DFT results

When In2S2Se in I4_1md is calculated with r2SCAN, the unit cell dimension a is 7.402 Å, the lattice parameter c is 11.41 Å, the crystal density is 3.961 g/cm³, the mean nearest-neighbour distance is 2.489 Å and the In–neighbour distance averaged over the 4 closest atoms is 2.523 Å.

We ran HSE06 on Fr4Na4Te3Se in I4mm (+2% uniaxial strain along [110]) and found that its unit cell dimension a is 7.560 Å, its lattice parameter c is 17.05 Å, its crystal density is 4.928 g/cm³, its mean nearest-neighbour distance is 3.344 Å, its d_min(Te–first shell) is 3.149 Å and its d_max from Te to its first coordination shell is 3.224 Å.

When BiTaNa2O6 in Fm-3m is calculated with MACE-MPA-0 (machine-learned potential), the compression modulus is 138 GPa.

When SnHgCuAgS4 in I-4 is calculated with r2SCAN, the lowest zone-centre optic mode frequency (negative when imaginary) is 32.25 cm⁻¹, the lattice thermal conductivity at room temperature, averaged over x, y and z is 1.107 W/mK, the lattice contribution to the thermal conductivity normal to the c axis at room temperature is 1.218 W/mK and the direction-averaged lattice contribution to the thermal conductivity at room temperature with every element isotopically pure is 1.110 W/mK.